{"formula": "Pt5Ag4", "sg": "I4/mmm", "xc": "SG4", "density of states within about 0.4 eV of the Fermi level [states/eV per atom]": 0.780}
{"formula": "tetragonal GeSi₃", "sg": "I4̄2d", "case": "ε_[100] = -1.5%, uniaxial", "xc": "r2SCAN", "energy relative to the unstrained cell [meV/atom]": 1.857, "uniaxial stress, positive in tension [GPa]": -1.892}
{"formula": "Cu2Zn3", "sg": "R-3m", "xc": "LDA", "calculated band gap [eV]": 0.0}
{"formula": "TiNi2Al9", "sg": "P-1", "xc": "BEEF-vdW", "volume [Å³ per atom]": 15}
{"formula": "monoclinic Si₄Ge₂SnC", "sg": "Cm", "xc": "r2SCAN", "density of states within about 0.4 eV of the Fermi level [states/eV per atom]": 0.152, "highest zone-centre vibration of the computed cell [cm⁻¹]": 761.0, "energy of mixing from Si2GeSn and Si2GeC in the Cm structure [meV/atom]": 161.4}
{"formula": "tetragonal Ag₂HgSnS₄", "sg": "I4̄2m", "case": "ε_[001] = -1%, uniaxial", "experimental value": "unstrained Ag2HgSnS4 (orthorhombic): density 5.774 g/cm³ (calculated from lattice parameters, X-ray)", "xc": "r2SCAN", "lattice constant a [Å]": 5.780, "lattice constant c [Å]": 11.82, "density [g/cm³]": 5.577, "mean distance to the nearest neighbour [Å]": 2.474, "shortest distance from Ag to its first shell of neighbours [Å]": 2.541, "longest distance from Ag to its first shell of neighbours [Å]": 2.541}
{"formula": "tetragonal Ba₂SrCaCu", "sg": "P4/mmm", "xc": "PET-OMat-S (machine-learned potential)", "lowest optical phonon at the zone centre (negative if imaginary) [cm⁻¹]": 35.28}
{"formula": "cubic NiAlGe", "sg": "F4̄3m", "case": "ε_[110] = +2.4%, uniaxial", "xc": "rev-vdW-DF2", "lowest optical phonon at the zone centre (negative if imaginary) [cm⁻¹]": 182.5}
{"formula": "tetragonal BaCrNiAs₂", "sg": "I4̄m2", "case": "(100) in-plane biaxial strain of +1.2%", "xc": "PET-OMat-S (machine-learned potential)", "energy relative to the unstrained cell [meV/atom]": 2.149, "mean in-plane stress, positive in tension [GPa]": 1.388}
{"formula": "rhombohedral Cd₃ZnSeTe₃", "sg": "R3m", "case": "(101̄0) in-plane biaxial strain of -0.75%", "xc": "r2SCAN", "remark": "without LO-TO splitting", "top optical phonon [cm⁻¹]": 215}
{"formula": "monoclinic BaSrBi₂O₂Te₃", "sg": "Cm", "xc": "HSE12s", "calculated smallest direct gap [eV]": 1.669}
{"formula": "rhombohedral MgCdSe₂", "sg": "R3m", "xc": "PBEsol on HSE06 bands + spin-orbit coupling", "hole mobility at 300 K (in the basal plane) [cm²/(V s)]": 50.60, "hole mobility at 300 K (along c) [cm²/(V s)]": 10.64, "hole mobility at 300 K (along the stress) [cm²/(V s)]": 10.64, "hole mobility at 300 K (across the stress, on average) [cm²/(V s)]": 50.60}
{"formula": "rhombohedral In₂Ga₂N₃Sb", "sg": "R3m", "case": "4 GPa", "xc": "r2SCAN+SOC", "calculated band gap [eV]": 0.0}
{"formula": "tetragonal Si₄C₃Ge", "sg": "I4̄2m", "xc": "HSE06", "lattice constant a [Å]": 4.657, "lattice constant c [Å]": 9.197, "density [g/cm³]": 3.680, "mean distance to the nearest neighbour [Å]": 1.963, "shortest distance from Si to its first shell of neighbours [Å]": 1.908, "longest distance from Si to its first shell of neighbours [Å]": 1.961}
{"formula": "monoclinic Ta₃WCN₃", "sg": "Pm", "xc": "HSE06", "calculated band gap [eV]": 0.0}
{"formula": "tetragonal LuInP₂O₈", "sg": "I4̄m2", "xc": "PBEsol", "static permittivity": 9}